Calculated properties

DFT-PBEsol predicts that Cd2Mg2SSe3 (Amm2) has an ε$_{s}$ of 8.7. DFT-HSE06 predicts that Ti$_{2}$Rh (I4/mmm) (-0.5% biaxial strain in the (100) plane) has a theoretical bandgap of 0.00 eV. Measurements on unstrained Ti2Rh (phase not stated) find a band gap of 0 eV (a metal, no gap).